DFT results

Crystal & Case & Theory & Remark & Result \\
\hline
unsupported 6-cation-layer HfO$_2$ (010) slab cleaved from the antipolar Pbca phase & H$_2$O adsorbed on both surfaces at 2 per 50 Å² each, indexed to lattice parameters 10.0, 5.2 and 5.0 Å & r2SCAN+rVV10 & not checked against measurements & E − E$_{ref}$ (ref.: bulk monoclinic P21/c with isolated H$_2$O at 0 K) 180.7 meV per cation; ΔE$_{bulk}$ of the parent phase relative to the m-phase (P21/c) 24.0 meV per cation \\
isolated slab with 8 metal-atom layers built from bulk P21/c ZrO$_2$ in the ($\bar{1}$11) orientation & H$_2$O coverage of 4 per 44 Å² on each side & LDA on r2SCAN+rVV10 geometries & not checked against measurements & E − E$_{ref}$ (ref.: bulk monoclinic P21/c with isolated H$_2$O at 0 K) -140.0 meV per cation \\